formula	symmetry	system	functional	remark	result
cubic niobium(III) nitride	-	-	MS2	doubtful	density of electronic states g(E) within roughly 0.2 eV on either side of the Fermi level 0.431 states/eV per atom
Zr4NbN5	R-3m	-	SCAN	-	density of electronic states g(E) within roughly 0.2 eV on either side of the Fermi level 0.366 states/eV per atom
Pt2BeGa	Fm-3m	-	GGA-PBEsol	-	density of electronic states g(E) within roughly 0.2 eV on either side of the Fermi level 0.463 states/eV per atom; mean magnitude of the group velocity on the Fermi surface 7.131 10⁵ m/s
MoReSe4	-	atomically thin sheet, +0.75% uniaxial strain along the shortest lattice vector	WC	-	density of electronic states g(E) within roughly 0.2 eV on either side of the Fermi level 0.499 states/eV per atom
NbRu	R-3m	-	GGA-PBE	-	density of electronic states g(E) within roughly 0.2 eV on either side of the Fermi level 1.245 states/eV per atom; mean magnitude of the group velocity on the Fermi surface 4.309 10⁵ m/s
Hf2Ta3N5	R-3m	with the lattice vectors of Hf2W3N5	optB88-vdW	-	density of electronic states g(E) within roughly 0.2 eV on either side of the Fermi level 0.363 states/eV per atom
TaNb3C2N2	C2/m	(100)-plane biaxial strain: +4.5%	AM05	-	density of electronic states g(E) within roughly 0.2 eV on either side of the Fermi level 0.393 states/eV per atom; E(ε) − E(0) 70.08 meV per atom; direction-averaged in-plane stress σip (positive for tension) 21.92 GPa
LaYTe6	Amm2	(001)-plane biaxial strain: +0.8%	optB88-vdW	doubtful	density of electronic states g(E) within roughly 0.2 eV on either side of the Fermi level 0.267 states/eV per atom
Hg3AsBi	Cmme	on the lattice of Cd3AsBi	AM05	doubtful: it relaxed to a cell whose proportions differ from the given one's by over 8%	density of electronic states g(E) within roughly 0.2 eV on either side of the Fermi level 0.479 states/eV per atom
Cr2WMoN4	Pmm2	(001)-plane biaxial strain: +1.5%, cell clamped out of plane	GGA-PBE	-	density of electronic states g(E) within roughly 0.2 eV on either side of the Fermi level 0.549 states/eV per atom; spin polarization near the Fermi level 38.07 %; highest spin magnetic moment among all atomic sites 1.629 μB
Sn2SSe	C2/m	on the lattice of Ge2SSe	GGA-PBEsol	doubtful	density of electronic states g(E) within roughly 0.2 eV on either side of the Fermi level 0.103 states/eV per atom
IrCu	P-6m2	-0.75% [1-100] uniaxial strain	GGA-PBE	-	density of electronic states g(E) within roughly 0.2 eV on either side of the Fermi level 1.187 states/eV per atom; mean magnitude of the group velocity on the Fermi surface 3.037 10⁵ m/s
FeCo3PtNi3	P4mm	-	GGA-PBE	-	density of electronic states g(E) within roughly 0.2 eV on either side of the Fermi level 1.043 states/eV per atom; spin polarization near the Fermi level -65.81 %; highest spin magnetic moment among all atomic sites 2.780 μB
CoPt3SiGe3	Pm	with the lattice vectors of CoNi3SiGe3	revTPSS	-	density of electronic states g(E) within roughly 0.2 eV on either side of the Fermi level 0.229 states/eV per atom
Ti4NbN5	I4/mmm	-	GGA-PBEsol	doubtful	density of electronic states g(E) within roughly 0.2 eV on either side of the Fermi level 0.413 states/eV per atom
Lu2AsBi	R-3m	-	LDA	-	density of electronic states g(E) within roughly 0.2 eV on either side of the Fermi level 0.193 states/eV per atom; mean magnitude of the group velocity on the Fermi surface 6.953 10⁵ m/s